Simulation summary

According to PBEsol+DMFT, Mo2VS4Se2 (P3m1) has a largest persistent d-electron local moment in the paramagnet of 0.542 μB, a largest instantaneous d-shell magnetic moment of 1.862 μB and a quasiparticle mass enhancement of 1.547.
At the PBEsol+DMFT level, tetragonal Pd₆IrPt (P4/mmm) shows a largest persistent d-electron local moment in the paramagnet of 0.073 μB, a largest instantaneous d-shell magnetic moment of 0.781 μB and a quasiparticle mass enhancement of 1.084.
At the PBEsol+DMFT level, Sr3MnN3 (P63/m) (+0.5% biaxial strain in the (0001) plane) shows a largest persistent d-electron local moment in the paramagnet of 1.739 μB, a largest instantaneous d-shell magnetic moment of 2.310 μB and a quasiparticle mass enhancement of 3.100.
At the PBEsol+DMFT level, orthorhombic NbCo₆Al₅ (Cmmm) shows a largest persistent d-electron local moment in the paramagnet of 0.277 μB, a largest instantaneous d-shell magnetic moment of 1.697 μB and a quasiparticle mass enhancement of 1.533.